Computed values

| Formula | Symmetry | Case | Method | Remark | Result | measured |
|---|---|---|---|---|---|---|
| BaZn2Bi2 | P-3m1 | Li substituting for Zn, 1 in 12 | HSE06 hybrid DFT | - | density of states within about 0.4 eV of the Fermi energy 0.192 states/eV per atom | - |
| InGaS2Se | Cmc21 | 2D sheet, 3-layer | SCAN+rVV10 | doubtful: the cell may not be fully relaxed | E_vac − E_CBM 4.62 eV | - |
| YPt2Ni3 | P6/mmm | neutral Ni-on-Pt antisite, 36-atom cell, from the pure elements | DFT (PBEsol) | - | formation energy E_f 0.70 eV | - |
| Ag4ZnIn2 | C2/m | - | HSE06 hybrid DFT | - | density of states within about 0.2 eV of the Fermi energy 0.259 states/eV per atom | - |
| Ni5Ga2Si | I4/mmm | - | HISS | - | calculated VBM–CBM gap 0.00 eV | - |
| Mg2CdZnTe4 | R3m | neutral Te vacancy (next to 1 Cd and 3 Zn), 32-atom cell | HSE06 hybrid DFT | - | calculated largest spacing between adjacent energy levels near the Fermi level 1.864 eV; calculated E_gap (HOMO-LUMO) 1.864 eV | - |
| CrAl2 | - | thin (001)-oriented layer, thickness ≈ 12 Å, In substituted for the outermost Al | HSEsol | - | calculated VBM–CBM gap 0.00 eV | - |
| CaGaAl2 | Pnma | (001) face, slab thickness = 11.3 Å | r2SCAN+rVV10 | doubtful: it includes the strain energy of another functional's geometry | E_surf 1.06 J/m2 | - |
| VAs4 | C2/c | - | r2SCAN meta-GGA | - | avg. distance from V to its 6 NNs 2.486 Å | - |
| CsO3Br | R3m | (11-20) face, slab thickness = 6.4 Å | r2SCAN meta-GGA | - | E_surf 0.20 J/m2 | - |
| CsInF3 | R-3 | - | DD-r2SCANH | - | calculated VBM–CBM gap 5.49 eV | - |
| PbSe | P63/mmc | (10-10) surface, 14.6 Å film | HSE06 hybrid DFT | - | E_vac − E_CBM 4.19 eV | PbSe (Fm-3m): electron affinity 4.2 eV |
| LaYAgCu | - | thin (110)-oriented layer, thickness ≈ 8 Å, Zn substituted for the outermost Ag | DFT (PBEsol) | - | E_vac − EF 3.21 eV | - |
| Rh2O3(II)-type iron sesquioxide | Pbcn | Si atom occupying an O lattice site (SiO) (site 1 of 2), sublattice concentration 1/24 | DFT (PBEsol) | - | density of states within about 0.4 eV of the Fermi energy 0.691 states/eV per atom; degree of spin polarisation around EF -55.28 %; total spin magnetic moment of the cell 42.08 Bohr magnetons; largest single-site spin moment (m_max) 3.446 Bohr magnetons | - |
| Hg2Zn2SeTe3 | Pm | I atom occupying a Se lattice site (ISe) (site 1 of 2), sublattice concentration 1/4 | TM | doubtful: it includes the strain energy of another functional's geometry | substitution energy 0.54 eV | - |
| dicobalt germanide | Pnma | (100) face, slab thickness = 4.9 Å | r2SCAN meta-GGA | doubtful | degree of spin polarisation around EF -32.05 % | - |